Calculated properties

According to vdW-DF2, Ta(NtBu)(NEt2)3 adsorbed on bare W(110) (not dissociated, surface concentration 0.67E14 cm-2) has a d_min(Ta_ads-W_surf) of 3.11 angstrom.